GGA-PBEsol gives KYS2 (potassium yttrium sulfide) (R-3m) (fixed KLaS2 cell) an effective mass of electrons of 0.68 m_0.